{"formula": "α-cristobalite SiO2(101) with 4.9 single silanols per nm²", "case": "loss peak (mostly the antisymmetric deformation of CH3 bonded to Si) in the infrared difference spectrum (after less before, reacting groups only, field normal to the surface, 20 cm-1 line width) of the step O-SiMe3* + InMe3 → O-InMe2* + SiMe4 (earlier: SiMe3(NMe2) binds at O-H and loses NMe2 as HNMe2), 1.6 nm² cell", "xc": "r2SCAN+rVV10", "remark": "such values missed their lab check in r2SCAN+rVV10; the product may have lower forms", "harmonic normal-mode frequency [cm^-1]": 1465}
{"formula": "bond cleavage in SiHCl3* giving SiCl3* + H* on Si-terminated C54-TiSi2(111) after preadsorption of 10.3 Cl atoms nm⁻²", "case": "slab cell with a surface area of 1.36 nm²", "xc": "harmonic transition-state theory on rev-vdW-DF2", "remark": "this method missed its lab check on clean surfaces' barriers; the layer has a lower arrangement that the search missed; the barrier may be too high, as the path starts above the reactants' lowest state; the surface itself rearranges; counts from the reactant's rearranged layer; the top may be too high, as its layer is in a higher form than the reactant's; may include a further rebuilding of the surface; a lower path, on which other bonds change too, may exist; may be too fast, as any rise to the separated fragments isn't counted", "log10(reaction probability per collision from the gas) at 300 °C, site blocking by the layer ignored": -17.2}
{"formula": "the reaction AlH3(N(CH3)3)* → AlH2(N(CH3)3)* + H* on Al-terminated γ-TiAl(110) precovered with 7.3 Br per nm²", "case": "1.37 nm² cell", "xc": "harmonic transition-state theory on r2SCAN+rVV10//rev-vdW-DF2", "remark": "the same calculation in rev-vdW-DF2 missed its lab check on clean surfaces' barriers; the layer has a lower arrangement that the search missed; the surface itself rearranges; counts from the reactant's rearranged layer; the top may be too high, as its layer is in a higher form than the reactant's; may include a further rebuilding of the surface; any barrier to entering the layer is left out; the slab's lower magnetic state isn't used; may be too fast, as any rise to the separated fragments isn't counted", "log10(reaction probability per collision from the gas) at 300 °C, site blocking by the layer ignored": 0.0}
{"formula": "clean (110) surface of tantalum", "case": "band of the bend of CH bonded to two C and two Ta (mixed with the C-C stretch of CH bonded to two C and Ta; the 5th highest in wavenumber of 9 such; 2 modes per cell) at the reacting site after the step RuCp2 → Ru(C5H5)* + C5H5*, 1.2 nm² per periodic cell", "xc": "rev-vdW-DF2", "remark": "not checked against measurements; the product may have lower forms", "IR intensity per cell with the field normal to the surface [km/mol]": 1.7}
{"formula": "Al(CH3CH(CH2)CH3)I2 adsorbed on Al/Cu-terminated θ-CuAl2(101)", "xc": "detailed balance with unit sticking on r2SCAN+rVV10//rev-vdW-DF2", "remark": "the same calculation in rev-vdW-DF2 missed its lab check on binding energies; some starts fell apart, so it may be short-lived", "log10 of the thermal desorption rate constant k_des in s⁻¹ at 200 °C": -4.6, "log10 of the thermal desorption rate constant k_des in s⁻¹ at 300 °C": -0.7, "log10 of the thermal desorption rate constant k_des in s⁻¹ at 400 °C": 2.0}
{"formula": "TS1 structure for attack of HCl on Ge(OGeH3)2(OH)-OGeH3 (a molecular model of GeO2) leading to Ge–O cleavage in water", "case": "3 further explicit waters, etchant at 1 mol/L, its parts already together, associative path; at this point: Ge-Cl forms and H transfer", "xc": "B3LYP-D4/C-PCM", "germanium–oxygen separation along the bond to the leaving group [Å]": 1.785, "magnitude of the imaginary frequency ν‡ [cm^-1]": 371, "forming Ge–Cl bond distance [Å]": 2.527, "angle of the bond being formed to the leaving-group bond [degrees]": 89}
{"formula": "H3O⁺-assisted Ge–O cleavage by aqueous HF in Ge(OH)F2-OSiH3 (a cluster model of oxidized SiGe)", "case": "3 additional explicit water molecules, 1 M preassociated etchant, associative pathway", "xc": "r2SCAN-D4/SMD//B3LYP-D4", "remark": "this method missed its lab check; in ωB97M-V/SMD it lies below a neighboring minimum, so is no barrier from that side", "first transition-state free energy with respect to infinitely separated reactants (germanium–fluorine bond formation and hydrogen transfer, 25 °C) [kJ/mol]": 23.1, "free energy at 25 °C of the third activated complex (2 hydrogen transfers) with the separated reactants taken as zero [kJ/mol]": -20.5}
{"formula": "In-Ga-O in the amorphous phase (In:Ga at. ratio 2:1)", "case": "O atom (of a hydroxyl; neighbours In at 2.22 Å (which has 5 O), Ga at 2.22 Å (6 O), In at 2.43 Å (6 O); H at 0.971 Å; 0.97 Å from the defect) at interstitial H (charge +1; as a hydroxyl; nearest metals In at 2.6 Å, Ga at 2.6 Å, In at 2.7 Å, In at 2.8 Å and In at 3.5 Å)", "xc": "r2SCAN with half a core hole", "remark": "such values missed their lab check; a learned potential made the glass", "ΔE_onset (O K-edge XAS, relative to the same atom without the defect) [eV]": 1.98, "centre-of-gravity shift of the O K-edge absorption spectrum with respect to the same atom in the defect-free cell [eV]": 1.07}
{"formula": "gas-phase dissociative ionization e⁻ + Ni(CO)2(NCMe) → Ni(CO)(NCMe)⁺ + CO + 2 e⁻", "case": "NCMe: acetonitrile", "xc": "CCSD(T)//ωB97X-D3(BJ)", "remark": "not checked against measurements; some of this molecule's thresholds have a large triples correction", "thermodynamic energy threshold E_thr at 0 K [eV]": 7.89}
{"formula": "the fourth intermediate in the aqueous cleavage of the Si-O bond of SiF3-OHf(OH)3 (a cluster model of a silicate of Hf) by HF", "case": "3 further explicit waters, etchant at 1 mol/L, associative path; at this point: adduct", "xc": "B3LYP-D4/C-PCM", "silicon–oxygen separation along the bond to the leaving group [Å]": 1.845}
{"formula": "HfZrO4", "sg": "Pc", "case": "N at the O position next to Y at the Hf position, polar orthorhombic phase, Hf and Zr in alternate (001) planes, charge +3, spin 1/2, on the O site with 2 Hf and 1 Zr at a mean 2.11 Å, about C1 symmetry, nucleus: Hf with 7 O at 2.07 to 2.34 Å, 3.19 Å from the atom with the most spin", "xc": "HSE06", "remark": "the isotropic part lacks core polarization", "A_iso(¹⁷⁷Hf) [MHz]": 22.1, "¹⁷⁷Hf anisotropic hyperfine parameter b (A∥ = a + 2b) [MHz]": 2.76}
{"formula": "InP", "case": "C at the P position next to the H interstitial, charge 0, atom: P with 4 In at 2.50 to 2.59 Å, 3.6 Å from the defect", "xc": "r2SCAN", "ground-state q_Bader(P) [e]": -0.82, "Bader charge difference Δq of P (defective minus pristine crystal) [e]": 0.00}